Q: What does HSE06, of the electrons alone, at long wavelengths give for MgAl2O4 spinel (space group Fd-3m)?
A: The birefringence is 0.000 and the refractive index is 1.693.
As measured, it has a refractive index of 1.718 (spinel, isotropic).